Mg4Na4SbP3 (No. 8) by PBEsol -> formation energy -0.40 eV per atom
NaCl-type lanthanum monoselenide by LDA -> a-axis lattice constant 5.983 angstrom; vs experiment: a = 6.066 Å (NaCl type)
copper chromium disulfide (No. 160), As_S defect (4-fold site), 1-in-14 replacement by PBEsol -> energy of substitution 1.73 eV
P, Sb substituting for P in a sheet, 1 in 32 by PBEsol -> calculated widest gap in the density of states around EF 1.668 eV, calculated highest occupied to lowest unoccupied eigenvalue gap 1.668 eV
GaIn2Sc2N5 (No. 8), S_N defect (site 4 of 5), 1-in-15 replacement by PBE (remark: doubtful: it includes the strain energy of another functional's geometry) -> energy of substitution 1.30 eV
GeCSi3 (No. 8) by PBE -> volume 16.6 A^3/atom
Al3Ga2P3As2 (No. 44), (100) surface plane, 4.0-Å-thick slab by PBE0@PBE -> ionization potential (IP) 6.52 eV
aluminium, film, in (110) orientation,, thickness ≈ 10 Å, Co substituted for the outermost Al by LDA -> mean density of states in a window of roughly ±0.2 eV centred on EF 0.642 states/eV per atom
lanthanum lutetium oxide (No. 11) by MACE-MPA-0 (machine-learned potential) -> volume 14.6 A^3/atom
CdI2-type magnesium dibromide, 2D sheet, 4L by r2SCAN+D3(BJ) -> ionization potential (IP) 7.66 eV
palladium diarsenide (No. 205), S_As defect, doped with 6.25% sulfur by r²SCAN -> mean density of states in a window of roughly ±0.4 eV centred on EF 0.251 states/eV per atom
LuLaCO (No. 160), (11-20) surface plane, 5.3-Å-thick slab by PBEsol -> mean nearest-neighbor separation 2.238 angstrom, slab thickness d between the centres of the outermost atoms 3.859 angstrom, closest atom–atom distance 2.108 angstrom